DFT results

SrLa2CoO6 (Cmcm, no. 63); r2SCAN+U; enthalpy of formation: -2.84 eV per atom
Y4FeAs4O (I4mm); r2SCAN+rVV10; enthalpy of formation: -1.79 eV per atom
HoMnB4 (Pbam); r2SCAN; enthalpy of formation: -0.69 eV per atom
BaW2O7 (C2/c, no. 15); r2SCAN; enthalpy of formation: -2.64 eV per atom
LaVS4 (P4/nbm); r2SCAN+rVV10; enthalpy of formation: -1.41 eV per atom
CoGeS4 (P1), no spin; r2SCAN+rVV10; enthalpy of formation: -0.37 eV per atom
CoZn2Si (P2_1, no. 4); r2SCAN; enthalpy of formation: -0.20 eV per atom
CrC3O6 (P-1); r2SCAN+U+rVV10; enthalpy of formation: -1.51 eV per atom
TiSi2N4 (Pbca, no. 61); r2SCAN; enthalpy of formation: -1.25 eV per atom
Ti2MoCr (Pmma); r2SCAN; enthalpy of formation: -0.01 eV per atom
CoIn2 (Fddd); r2SCAN; enthalpy of formation: 0.04 eV per atom
InGa3O6 (P6_3/mcm, no. 193); r2SCAN; enthalpy of formation: -1.81 eV per atom
AlNbO3 (Pmn2_1, no. 31); r2SCAN; enthalpy of formation: -2.90 eV per atom
Cu2Hf2O5 (P2_1/c, no. 14); r2SCAN; enthalpy of formation: -2.64 eV per atom
Cs2ZnSn (Cmcm, no. 63); r2SCAN; enthalpy of formation: -0.26 eV per atom
MnFe4SiB2 (I4/mcm); r2SCAN; enthalpy of formation: -0.28 eV per atom